Calculated properties

| Crystal | System | Theory | Remark | Quadrupole coupling C_Q of ¹⁷O [MHz] |
|---|---|---|---|---|
| non-crystalline Ga-Zn oxide of metal composition Ga:Zn = 2:1 | O atom (bonded to 3 Ga; 2.82 Å from the defect) at an O vacancy holding one H (charge +1; as H on metal; the missing O was bonded to 2 Ga and 1 Zn; nearest metals Ga at 1.7 Å, Zn at 2.0 Å, Ga at 2.5 Å, Zn at 2.9 Å and Ga at 3.1 Å) | LAK on r²SCAN geometries | such values missed their lab check; a learned potential made the glass; includes a lasting rearrangement of the glass | 4.89 |